[r2SCAN+U and HSE06] trigonal FeAlTeO6 in P-31c: optical permittivity ε_opt = 4.29, lattice contribution to the static dielectric constant = 11.1, index of refraction (n) = 2.07, n_max − n_min = 0.018, reflectivity below the band gap = 0.121, electronic polarizability = 11.5 Å³ per formula unit
[HSE06 + SOC] monoclinic Li3Sc(BO3)2 in P21/c, n-type conduction: thermopower at 900 K for a doping level of 1e+18 cm⁻³ = -777 μV/K, thermopower at 900 K for a doping level of 1e+19 cm⁻³ = -579 μV/K, thermopower at 900 K for a doping level of 1e+20 cm⁻³ = -381 μV/K, thermopower at 900 K for a doping level of 1e+21 cm⁻³ = -190 μV/K
[r²SCAN] monoclinic CdGeAsP in Cc: mean onsite force constant of the cadmium atoms = 92 N/m, mean onsite force constant of the germanium atoms = 189 N/m, mean onsite force constant of the arsenic atoms = 159 N/m, mean onsite force constant of the phosphorus atoms = 170 N/m
[r2SCAN+rVV10] orthorhombic BaTm2Se4 in Pnma (remark: without LO-TO splitting): highest phonon wavenumber at q = 0 (without LO–TO splitting) = 211 1/cm
[r2SCAN+U] triclinic MnP2O7 in P-1: V/N = 11.8 Å³/atom
[r²SCAN] hexagonal MoCoP2 in P63/mmc: ΔSC = 0.19 meV, relative spread of SC gap values = 75 %, London length λL = 54 nm, superconducting coherence length = 340 nm, phonon-enhanced Sommerfeld coefficient = 6.3 mJ/(K² mol of formula units), D(EF) including both spins = 0.45 per eV per atom
[r2SCAN + SOC] SrAl2O4 in C2, holes (remark: The holes are so heavy that they may hop rather than move in bands, which the calculation assumes): thermopower at 300 K for a doping level of 1e+18 cm⁻³ = 797 μV/K, thermopower at 300 K for a doping level of 1e+19 cm⁻³ = 598 μV/K, thermopower at 300 K for a doping level of 1e+20 cm⁻³ = 400 μV/K, thermopower at 300 K for a doping level of 1e+21 cm⁻³ = 201 μV/K
[r2SCAN+rVV10 and r2SCAN] hexagonal BaAgSb in P-6m2 (remark: signs depend on the cell's orientation): piezo coefficient d22 = 0.1 pC/N
[r2SCAN+rVV10] monoclinic Sr2Bi2O2Te3 in C2/m, T/K = 300: frequency at 50% cumulative lattice thermal conductivity = 36 1/cm, frequency at 90% cumulative lattice thermal conductivity = 120 1/cm
[r²SCAN] orthorhombic Cd4OS3 in Pmn21: spontaneous polarization Ps = 55.7 μC/cm², ferroelectric switching barrier (upper bound) = 65.0 meV/atom, upper bound on the polar well depth = 65.0 meV/atom, upper limit of the intrinsic coercive field = 17.8 MV/cm, total-energy difference E(nonpolar reference) − E(polar) = 65.0 meV/atom
[HSE06 + SOC] luzonite Ga3AlAs4 in P-43m, holes: peak thermoelectric power factor per relaxation time at 300 K = 8.1 ×10¹⁰ W/(m K² s), peak thermoelectric power factor per relaxation time at 600 K = 30 ×10¹⁰ W/(m K² s), peak thermoelectric power factor per relaxation time at 900 K = 61 ×10¹⁰ W/(m K² s)
[r²SCAN] cubic Cu3CrS4 in P-43m: maximum phonon frequency = 432 1/cm, centroid of the phonon DOS = 223 1/cm, Debye temperature ΘD based on the mean phonon frequency ⟨ω⟩ = 429 K, maximum phonon gap = 56 1/cm, zero-point energy (ZPE) = 41.6 meV/atom, specific heat capacity at constant volume cV (T = 298 K) = 0.479 J/(g K)
[r²SCAN] orthorhombic LaPS in Pnma: strongest infrared line wavenumber = 223 1/cm, intensity of the strongest infrared line = 339 km/mol, IR intensity summed over all modes = 1166 km/mol, highest longitudinal-optic (LO) polar mode frequency = 385 1/cm
[r2SCAN+rVV10 and r2SCAN] orthorhombic SrYCuTe3 in Cmcm: electron–LO-phonon coupling constant αe = 1.33, electron polaron stabilization energy = 25 meV, effective mass of the electron polaron = 0.74 m_0, αh = 1.17, binding energy of the hole polaron = 22 meV, hole polaron effective mass = 0.61 m_0
[HSE06 + SOC] akimotoite (magnesium metasilicate) in R-3, hole-type charge carriers: thermopower at 900 K for a doping level of 1e+18 cm⁻³ = 903 μV/K, thermopower at 900 K for a doping level of 1e+19 cm⁻³ = 705 μV/K, thermopower at 900 K for a doping level of 1e+20 cm⁻³ = 507 μV/K, thermopower at 900 K for a doping level of 1e+21 cm⁻³ = 309 μV/K
[r2SCAN+rVV10 and r2SCAN] monoclinic InSbSe in Cm: mean polar LO phonon energy = 22 meV
[r²SCAN] triclinic CsRe(H3PO4)(HPO4)2 in P-1: root-mean-square displacement of cesium atoms along a at 298 K = 0.174 Å, Cs rms displacement from equilibrium along b, ⟨u_b²⟩^(1/2), at 298 K = 0.184 Å, rms displacement of Cs along c at 298 K = 0.190 Å, root-mean-square displacement of rhenium atoms along a at 298 K = 0.105 Å, Re rms displacement from equilibrium along b, ⟨u_b²⟩^(1/2), at 298 K = 0.112 Å, rms displacement of Re along c at 298 K = 0.092 Å
[r2SCAN+U and HSE06] orthorhombic BaV6O11 in Cmcm: static dielectric constant = 21.0
[r2SCAN and r2SCAN+rVV10] Te3SeO8 in P-1: optical permittivity ε_opt = 4.74, lattice contribution to the static dielectric constant = 13.0, index of refraction (n) = 2.18, n_max − n_min = 0.126, reflectivity below the band gap = 0.137, electronic polarizability = 23.1 Å³ per formula unit
[r2SCAN + SOC] Cu2InBSe4 in I-4 (remark: The undoped crystal's own electrons and holes change the coefficient by 10 μV/K or more up to 10¹⁸ per cm³ at 900 K, and the second set's often at heavier doping and lower temperature too. Those values hang on the gap, and on giving electrons and holes the same relaxation time. r2SCAN usually makes a gap too narrow. HSE06 gives these bands a gap of 1.63 eV): σ/τ at zero doping and T = 600 K = 0.00097 ×10¹⁸ per Ω m s, σ/τ at zero doping and T = 900 K = 0.036 ×10¹⁸ per Ω m s
[r²SCAN] LaMg5Ag2 in Immm: rms Fermi velocity = 0.64 ×10⁶ m/s, electron–phonon coupling-weighted log-average phonon energy ħω_log = 11 meV, λ-weighted rms phonon frequency √⟨ω²⟩ = 16 meV, Eliashberg function moment 2∫ω α²F(ω) dω = 98 meV², phonon energy ħω where cumulative λ(ω) reaches λ/2 = 11 meV, energy of the highest-frequency phonon mode = 36 meV
[r²SCAN] hambergite (Be2(BO3)(OH)): maximum phonon frequency = 3600 1/cm, centroid of the phonon DOS = 785 1/cm, Debye temperature ΘD based on the mean phonon frequency ⟨ω⟩ = 1506 K, maximum phonon gap = 2057 1/cm, zero-point energy (ZPE) = 146.0 meV/atom, specific heat capacity at constant volume cV (T = 298 K) = 1.02 J/(g K)
[HSE06 + SOC] monoclinic lanthanum(III) tungstate in C2/c, hole-type charge carriers (remark: The holes are so heavy that they may hop rather than move in bands, which the calculation assumes): thermopower at 600 K for a doping level of 1e+18 cm⁻³ = 792 μV/K, thermopower at 600 K for a doping level of 1e+19 cm⁻³ = 594 μV/K, thermopower at 600 K for a doping level of 1e+20 cm⁻³ = 396 μV/K, thermopower at 600 K for a doping level of 1e+21 cm⁻³ = 200 μV/K
[r²SCAN] tetragonal LaMgZn2In in I-4m2: electron–phonon coupling constant λ = 0.36, Σλ_ν/λ for the three lowest phonon branches (ν = 1–3) = 28 %, superconducting transition temperature = 0.00 K, Tc (anisotropic) = 0.00 K, phonon-enhanced Sommerfeld coefficient = 7.4 mJ/(K² mol of formula units), D(EF) including both spins = 0.46 per eV per atom